First-principles data

formula & space group & theory & remark & B/G & vl [km s⁻¹] & transverse speed of sound [km s⁻¹] & Debye velocity [km s⁻¹] & θD [K] & minimal lattice thermal conductivity (k_min) [W/(m·K)] \\
\hline
CaBa2SeO6 & Fm-3m & r2SCAN meta-GGA & - & 1.64 & 6.16 & 3.57 & 3.96 & 492 & 1.3 \\
RbCaH3 & Pm-3m & r2SCAN meta-GGA & - & 1.25 & 4.79 & 2.99 & 3.29 & 371 & 0.86 \\
NbHf3Sc3N8 & R-3m & r2SCAN meta-GGA & metallic, and in good metals electrons carry most of the heat & 1.34 & 7.40 & 4.53 & 5.00 & 650 & 1.7 \\
NiLaPN & P4/nmm & r2SCAN meta-GGA & metallic, and in good metals electrons carry most of the heat & 1.80 & 6.34 & 3.58 & 3.98 & 484 & 1.3 \\
Al4GaFe5 & P4/mmm & r2SCAN meta-GGA & metallic, and in good metals electrons carry most of the heat & 1.73 & 6.49 & 3.71 & 4.12 & 524 & 1.4 \\
MoTe2 & C2/m & r²SCAN+rVV10 & metallic, and in good metals electrons carry most of the heat & 2.03 & 2.92 & 1.60 & 1.78 & 178 & 0.39 \\
Pt5Pd2Cr & I4/mmm & r2SCAN meta-GGA & metallic, and in good metals electrons carry most of the heat & 3.08 & 4.38 & 2.09 & 2.35 & 283 & 0.78 \\
LaRhGa2 & Cmmm & r2SCAN meta-GGA & metallic, and in good metals electrons carry most of the heat & 2.78 & 4.33 & 2.13 & 2.39 & 259 & 0.63 \\
Al4CuRhSr2 & Amm2 & r2SCAN meta-GGA & metallic, and in good metals electrons carry most of the heat & 1.47 & 5.03 & 3.00 & 3.32 & 354 & 0.79 \\
Y5Rh & C2/m & r2SCAN meta-GGA & metallic, and in good metals electrons carry most of the heat & 1.76 & 4.02 & 2.28 & 2.54 & 246 & 0.51 \\
Ta2Sr3O8 & C2/c & r2SCAN meta-GGA & - & 2.42 & 4.84 & 2.50 & 2.80 & 335 & 0.89 \\
La5RhAu2 & Pbam & r2SCAN meta-GGA & metallic, and in good metals electrons carry most of the heat & 3.41 & 2.83 & 1.30 & 1.47 & 141 & 0.31 \\